DFT results

| formula | symmetry | case | theory | E_vac − E_CBM [eV] |
|---|---|---|---|---|
| BeGeAsP | Cc | (010) surface, ending in GeAs over BeP, from the bulk band edges | r2SCAN | 4.32 |
| K3FeO3 (1 1 -1) surface | C2/m, monoclinic | K termination above K2O, from the bulk band edges | HSE06 | -0.26 |